Calculations on Mn3GaN (space group #221) (biaxial ε_∥ = +1.6%, (001) plane) with PBEsol yield a calculated bandgap energy of 0.00 eV.
With PBEsol, we obtain for Y3GaC (space group #221) a crystal density of 5.213 g cm⁻³, a mean nearest-neighbour (NN) spacing of 2.602 angstrom, an a of 4.806 angstrom and a ⟨d⟩ from the Y site to its 2 NNs of 2.403 angstrom.